[PBE0] potassium tantalate (KTaO₃) in Pm-3m, no. 221: highest Γ phonon frequency (with NAC) = 808 cm-1
[r²SCAN] rock-salt niobium carbide in Fm-3m, no. 225 (remark: the same as without the splitting, since it is a metal in r²SCAN): highest Γ phonon frequency (with NAC) = 511 cm-1
[B3LYP] tungsten oxytetrachloride (WOCl₄) in I4, no. 79 (remark: it relaxed far from the starting structure): highest Γ phonon frequency (with NAC) = 934 cm-1
[HSE06+D3] monoclinic cupric oxide: highest Γ phonon frequency (with NAC) = 682 cm-1
[revPBE] chalcopyrite silver gallium sulfide in I-42d, no. 122: highest Γ phonon frequency (with NAC) = 357 cm-1
[r2SCAN+rVV10] platinum diselenide (PtSe₂) in P-3m1, no. 164 (remark: the same as without the splitting, since it is a metal in r²SCAN+rVV10): highest Γ phonon frequency (with NAC) = 228 cm-1
[PBE+D3] β-Bi₂Mo₂O₉ (remark: D3 may have made this false): highest Γ phonon frequency (with NAC) = 901 cm-1
[vdW-DF2] WTe2 in Pmn21 (remark: the same as without the splitting, since it is a metal in vdW-DF2): highest Γ phonon frequency (with NAC) = 210 cm-1